Simulation summary

Formula & Space group & Theory & Remark & Enthalpy of formation [eV per atom] \\
\hline
InTaC$_2$ & P6$_3$mc, No. 186 & SCAN & doubtful: it includes the strain energy of another functional's geometry & 0.38 \\
WTeO6 & P4mm & DFT (PBE) & - & -1.43 \\
RuCuAl$_4$ & Cmmm, No. 65 & DFT (PBEsol) & doubtful: it includes the strain energy of another functional's geometry & -0.35 \\
RuCo$_3$GeSi$_3$ & R3, No. 146 & DFT (PBEsol) & - & -0.57 \\